compound & system & theory & remark & result \\
\hline
bare monoclinic ZrO2(-111) & C atom (bonded to H and 2 C; one of 4 alike) of intact adsorbed MgCp2, coverage 0.75 per nm² & r2SCAN ΔSCF on r2SCAN+rVV10 geometries & its lab check passed, but had no case like this; partly dissociated, with a bond stretched by over 18% & binding energy E$_b$ of the carbon 1s level with respect to the vacuum level of the surface without adsorbates (calibrated to one measured line) 289.07 eV \\
silanol-terminated SiO$_2$ (α-cristobalite, (101) face) with 4.9 single ≡Si–OH sites per nm² & C atom (in a molecule with no bond to the surface; bonded to 3 H and C; one of 2 alike) of intact adsorbed SiH3(NEt2), coverage 0.61 per nm² & HSE06 ΔSCF on r2SCAN+rVV10 geometries & its lab check passed, but had no case like this & binding energy E$_b$ of the carbon 1s level with respect to the vacuum level of the surface without adsorbates (calibrated to one measured line) 290.39 eV \\
clean (100) surface of germanium with p(2×2) ordering of buckled dimers & C atom (bonded to O and Co; one of 5 alike) of intact adsorbed dicobalt hexacarbonyl tert-butylacetylene, coverage 0.78 per nm² & PBEsol ΔSCF on r2SCAN+rVV10 geometries & its lab check passed, but had no case like this; partly dissociated, with a bond stretched by over 18%; less sure, as electrons probably drifted into a level that the hole pulls down & binding energy E$_b$ of the carbon 1s level with respect to the vacuum level of the surface without adsorbates (calibrated to one measured line) 291.92 eV \\
hydroxylated monoclinic HfO$_2$ ($\bar{1}$11) facet with 2.3 terminal OH and 2.3 μ-OH groups per nm² & C atom (bonded to 3 H and F) of intact adsorbed CH3F, coverage 0.76 per nm² & r2SCAN ΔSCF on r2SCAN+rVV10 geometries & its lab check passed, but had no case like this; less sure, as electrons probably drifted into a level that the hole pulls down & binding energy E$_b$ of the carbon 1s level with respect to the vacuum level of the surface without adsorbates (calibrated to one measured line) 292.52 eV \\
OH-terminated anatase TiO$_2$(001) (4.7 terminal OH nm⁻²) & C atom (bonded to N and 2 C; C-N 1.37 Å, C-C 1.40 to 1.41 Å) of intact adsorbed benzotriazole, coverage 0.78 per nm² & HSE06 ΔSCF on r2SCAN+rVV10 geometries & its lab check passed, but had no case like this; the real surface's full reconstruction is left out & binding energy E$_b$ of the carbon 1s level with respect to the vacuum level of the surface without adsorbates (calibrated to one measured line) 291.35 eV \\
bare α-Al2O3(1-102) & C atom (bonded to 2 O and C, and to O of the surface) of intact adsorbed acetic acid, coverage 0.82 per nm² & HSE06 ΔSCF on r2SCAN+rVV10 geometries & at best metastable, as a reacted form is lower & binding energy E$_b$ of the carbon 1s level with respect to the vacuum level of the surface without adsorbates (calibrated to one measured line) 295.13 eV \\
0.25 ML O(hcp)/Ru(0001)-(2×2) & C atom (in C6H6, which has no bond to the surface; bonded to H and 2 C; one of 6 alike) of reacted (benzene)(1,3-cyclohexadiene)ruthenium (split into C6H8Ru (on O and Ru) and C6H6 (with no bond to the surface)), coverage 0.99 per nm² & PBEsol ΔSCF on r2SCAN+rVV10 geometries & its lab check passed, but had no case like this; other products may be lower; a charge-transfer final state, so the main line may lie higher & C 1s binding energy (referenced to the Fermi level, calibrated to one measured line) 284.21 eV \\